Crystal, Symmetry, Case, Theory, Remark, Specific surface energy [J/m^2]
Nb2Pt, I4/mcm, "(101) surface, 12.0 Å film", r²SCAN, -, 2.49
Bi3Se2TeY6, "C2/m, #12", "(010)-oriented surface, 19.2 Å film", PET-OMat-S (machine-learned potential), -, 0.85
Fe2MnNi2Pt, "P4mm, #99", "(110)-oriented surface, 7.4 Å film", GGA-PBEsol, not the ground state, 2.36
CuNiPd, "I4mm, #107", "(110)-oriented surface, 7.5 Å film", vdW-DF-cx, doubtful: it includes the strain energy of another functional's geometry, 2.35
Ti2Ru, Cmcm, "(010) surface, 19.8 Å film", HSE, doubtful: it includes the strain energy of another functional's geometry, 2.73
tritin tetroxide, "Pbam, #55", "(100)-oriented surface, 14.6 Å film", PET-OMAD-S (machine-learned potential), -, 0.27
FePtTi2, "P4/mmm, #123", "(110)-oriented surface, 8.1 Å film", r²SCAN, -, 2.21
NiSeS, P213, "(001) surface, 14.2 Å film", MS-B86bl, doubtful: it includes the strain energy of another functional's geometry, 0.15
Ge2Lu2Mg, "P4/mbm, #127", "(100)-oriented surface, 14.1 Å film", optB88-vdW, doubtful: it includes the strain energy of another functional's geometry, 1.46
AuBa2La, "P4mm, #99", "(110)-oriented surface, 13.8 Å film", r²SCAN, -, 0.44
AgTi3, "P4/nmm, #129", "(100)-oriented surface, 8.6 Å film", GGA-PBEsol, -, 1.95
Ag4CuIn, "P4/mmm, #123", "(110)-oriented surface, 8.4 Å film", MACE-MPA-0 (machine-learned potential), -, 0.71
Al3Cu3Ir2, "P3m1, #156", "(11-20)-oriented surface, 4.2 Å film", HSE, doubtful: it includes the strain energy of another functional's geometry, 1.62
Be2MgTe3, "Cc, #9", "(010)-oriented surface, 12.6 Å film", GGA-PBEsol, -, 0.43
GeIr2LaP, "P4/nmm, #129", "(100)-oriented surface, 6.2 Å film", HSE, doubtful: it includes the strain energy of another functional's geometry, 1.29
BeTe2Zn, "Pna21, #33", "(010)-oriented surface, 12.4 Å film", GGA-PBEsol, -, 0.37
RhSn4, "I41/acd, #142", "(001)-oriented surface, 11.6 Å film", HSE, doubtful: it includes the strain energy of another functional's geometry, 0.60
purple plague (AuAl2), -, "(311)-oriented surface, 5.4 Å film", HSE, doubtful: it includes the strain energy of another functional's geometry, 1.53
zirconium monogermanide, "Cmcm, #63", "(010)-oriented surface, 20.1 Å film", vdW-DF-cx, doubtful: it includes the strain energy of another functional's geometry, 1.71
K2NbCl2Br4, C2/m, "(001) surface, 11.8 Å film", SCAN+rVV10, doubtful: it includes the strain energy of another functional's geometry, 0.15
CrRh3, "P-6m2, #187", "(11-20)-oriented surface, 4.0 Å film", HSE, doubtful: it includes the strain energy of another functional's geometry, 2.50
CGaV2, "R-3m, #166", "(11-20)-oriented surface, 4.4 Å film", BLYP, doubtful: it includes the strain energy of another functional's geometry, 1.99
Mg5LaAg4, P4/mmm, "(101) surface, 9.7 Å film", PET-MAD-S 1.6 (machine-learned potential), -, 1.01
CaAuGa, C2/m, "(001) surface, 10.7 Å film", HSEsol, doubtful: it includes the strain energy of another functional's geometry, 0.68
Ir3Cu2, R-3m, "(10-11) surface, 9.2 Å film", r2SCAN+SOC, doubtful: it includes the strain energy of another functional's geometry, 2.56
CaHgI2, R-3m, "(11-20) surface, 11.0 Å film", PET-OMat-S (machine-learned potential), -, 0.15
OScTi, "P4/nmm, #129", "(110)-oriented surface, 6.6 Å film", LDA, doubtful: it includes the strain energy of another functional's geometry, 1.79
Ag4Pd5, "I4/mmm, #139", "(100)-oriented surface, 4.2 Å film", EAM (force field), -, 1.50
MgHgBeS3, P3m1, "(11-20) surface, 7.7 Å film", r²SCAN, -, 0.26
EuIrSn2, "Cmcm, #63", "(001)-oriented surface, 11.2 Å film", GGA-PBEsol, -, 1.10
CoPt2, "I4/mmm, #139", "(110)-oriented surface, 5.7 Å film", GGA-PBEsol, -, 2.56
Co2Fe2Mn3, "R3m, #160", "(11-20)-oriented surface, 3.6 Å film", r²SCAN, doubtful: it includes the strain energy of another functional's geometry, 1.30